Simulation summary

We ran HSE06 hybrid DFT on interstitial H near Si₃N₄ on polar GaN faces (interface 1: Ga-face GaN(0001)/Si₃N₄, 3.7 Å into GaN, coordination: 1 N (q = +1), 2 Ga (q = -1)) (remark: one site in one model; shallow levels aren't counted; its depth differs with its charge) and found that its thermodynamically stable charge state for EF at the GaN valence band maximum is 1 e and its q(EF = E_CBM), GaN is -1 e.
We ran HISS on an O vacancy near the interface of SiO2 on GaN(1-100) (4.5 Å into the amorphous SiO2 from interface 1, at a site bonded to 2 Si) (remark: one site in one model; shallow levels aren't counted) and found that its thermodynamically stable charge state for EF at the GaN valence band maximum is 2 e and its q(EF = E_CBM), GaN is 0.00 e.
We ran TASK on Zn on Ga's site near the interface of Al2O3 on GaN(0001) (3.4 Å into the GaN from interface 1, the Ga face, (0001), of GaN against Al2O3) (remark: one site in one model; shallow levels aren't counted) and found that its thermodynamically stable charge state for EF at the GaN valence band maximum is 0.00 e and its q(EF = E_CBM), GaN is -1 e.